We ran r2SCAN+U on FeV(P2O7)2 (space group P1) and found that its average iron spin moment with its induced spin polarisation included is 5 μ_B.

When Ba2O6PtSn (space group R-3m) is calculated with r2SCAN shifted to the HSE06 gap, the E_onset (direct absorption, α = 1/μm) is 3.00 eV, the calculated excess of the optical onset over the energy gap is 0.24 eV, the E_onset (direct absorption, α = 10/μm) is 3.84 eV, the direct optical absorption coefficient α at λ = 589 nm is 0.00 per μm and the theoretical maximum power conversion efficiency of a 0.5 μm thick solar cell from direct absorption is 4.7 %.

When NiPt3Te8 (space group C2/m) is calculated with r2SCAN+rVV10, the Te 5p electron count per atom (filled states) is 4.1 and the Te 5p-band center vs. EF (occupied states) is -3.75 eV.

We ran r²SCAN on Ca2Pd2Pt (space group Immm) and found that its Vzz(Ca) is -2.08 ×10²¹ V/m², its quadrupole asymmetry parameter for calcium is 0.10, its magnitude of e²qQ/h at the Ca site is 2.06 MHz, its highest Ca NQR frequency is 0.440 MHz, its Vzz(Pd) is 11.4 ×10²¹ V/m² and its quadrupole asymmetry parameter for palladium is 0.29.

When RbPaBi2 (space group R-3m) is calculated with r2SCAN shifted to the HSE06 gap with spin–orbit coupling, the calculated excess of the optical onset over the energy gap is 0.27 eV, the E_onset (direct absorption, α = 10/μm) is 1.43 eV, the direct optical absorption coefficient α at λ = 589 nm is 35 per μm and the theoretical maximum power conversion efficiency of a 0.5 μm thick solar cell from direct absorption is 23.3 %.

When AlNi4Si3 (space group R3) is calculated with r²SCAN, the ωp is 3.10 eV, the root-mean-square Fermi velocity is 4.26 ×10⁵ m/s, the λ × ρ0 is 23.4 ×10⁻¹⁶ Ω m², the lowest plasma frequency ωp is 3.05 eV, the highest plasma frequency ωp in any direction is 3.13 eV and the ρ × λ (best axis) is 23.3 ×10⁻¹⁶ Ω m².

We ran r2SCAN+U+rVV10 on CrF8In2Ti (space group P-1) and found that its stiffness coefficient c11 is 63.2 GPa, its stiffness coefficient c12 is 23.3 GPa, its stiffness coefficient c13 is 35.4 GPa, its stiffness coefficient c22 is 72.8 GPa, its stiffness coefficient c23 is 32.0 GPa and its stiffness coefficient c33 is 58.8 GPa.

We ran r2SCAN+U+rVV10 on (H3O)Fe(H5O2)F5·2H2O (space group Pc) and found that its energy above the ground-state hull is 0.0 meV/atom and its density ρ is 2.07 g/cm^3.

When C2H2O4 (space group Pbca) is calculated with r2SCAN+rVV10, the Vzz(C) is 3.64 ×10²¹ V/m², the quadrupole asymmetry parameter for carbon is 0.60, the Vzz(H) is 2.73 ×10²¹ V/m², the quadrupole asymmetry parameter for hydrogen is 0.08, the magnitude of e²qQ/h at the H site is 0.188 MHz and the highest H NQR frequency is 0.145 MHz.

When C12H8O14Sr2 (space group P-1) is calculated with r2SCAN+rVV10, the slope of Eg versus pressure is -42.7 meV/GPa, the calculated ∂Eg/∂(ln V) is 1.20 eV, the calculated volume deformation potential of the minimum direct band gap is 1.30 eV and the K is 28.1 GPa.

When Sr2Pd4SnSi3 (space group P-4m2) is calculated with r²SCAN, the mean atomic volume is 19.6 Å^3/atom.

We ran r²SCAN on Ca2ZrPd9 (space group P4/mmm) and found that its unscreened Drude ħω_p is 3.63 eV, its lowest-energy plasmon is 9.10 eV, its solar energy absorption of an opaque layer is 47 %, its luminous transmittance of a 10 nm thick film is 17 %, its hyperbolic spectral bandwidth Δ(ħω) is 0.00 eV and its average interband ε₂ between 800 and 2500 nm is 21.

We ran r²SCAN on Ba6IrPt2 (space group R-3) and found that its perceptual lightness L* is 67, its CIELAB a* (+ red, − green) is 2, its CIE 1976 b* coordinate is 11 and its CIE 1976 a,b chroma is 11.

We ran r2SCAN+U on Ba2CaFeO6 (space group Fm-3m) and found that its perceptual lightness L* is 58, its CIELAB a* (+ red, − green) is -5, its CIE 1976 b* coordinate is -12 and its CIE 1976 a,b chroma is 13.

When Mg4PdSn2 (space group Cmmm) is calculated with r²SCAN, the ωp is 5.37 eV, the root-mean-square Fermi velocity is 8.86 ×10⁵ m/s, the λ × ρ0 is 15.8 ×10⁻¹⁶ Ω m², the lowest plasma frequency ωp is 4.83 eV, the highest plasma frequency ωp in any direction is 5.80 eV and the ρ × λ (best axis) is 13.2 ×10⁻¹⁶ Ω m².

When FeV2Te4 (space group C2/m) is calculated with r²SCAN, the net magnetization is 1.13 Bohr magnetons per atom.

When F6LiRb2Sb (space group Fm-3m) is calculated with r2SCAN with spin–orbit coupling, the magnitude of the valence-band spin splitting is 0.00 meV, the valence-band spin-splitting coefficient α is 0.00 eV Å, the spin-splitting energy ΔE (CB) is 0.00 meV and the spin-splitting parameter α of the conduction band is 0.00 eV Å.

When hafnium digermanide (space group Cmcm) is calculated with r²SCAN, the perceptual lightness L* is 80, the CIELAB a* (+ red, − green) is 1, the CIE 1976 b* coordinate is 3 and the CIE 1976 a,b chroma is 3.

When La2N2Te (space group C2/c) is calculated with r²SCAN, the stiffness coefficient c44 is 46.5 GPa, the stiffness coefficient c55 is 49.1 GPa, the stiffness coefficient c66 is 56.5 GPa, the stiffness coefficient c15 is 5.0 GPa, the stiffness coefficient c25 is -2.1 GPa and the stiffness coefficient c35 is 16.4 GPa.

We ran r²SCAN on Au2NiSr8 (space group C2/m) (remark: metallic, and in good metals electrons carry most of the heat) and found that its bulk-to-shear modulus ratio is 2.42, its longitudinal sound velocity vL is 2.81 km/s, its shear-wave speed cs is 1.45 km/s, its average elastic wave velocity vm is 1.63 km/s, its Debye characteristic temperature is 140 K and its amorphous limit of the lattice thermal conductivity is 0.27 W/m-K.

We ran r²SCAN on Ca4MnN8Nb3 (space group R-3m) and found that its E_form is -1.25 eV per atom.

When AlGaMg (space group P-6m2) is calculated with r²SCAN, the maximum ρλ over the transport axes is 8.96 ×10⁻¹⁶ Ω m².

We ran r²SCAN on Sr3Al (space group Cmcm) and found that its ωp is 2.45 eV, its root-mean-square Fermi velocity is 4.35 ×10⁵ m/s, its λ × ρ0 is 38.8 ×10⁻¹⁶ Ω m², its lowest plasma frequency ωp is 1.53 eV, its highest plasma frequency ωp in any direction is 3.35 eV and its ρ × λ (best axis) is 23.5 ×10⁻¹⁶ Ω m².

We ran r²SCAN on EuNi5P3 (space group Cmcm) and found that its mean atomic volume is 13.2 Å^3/atom.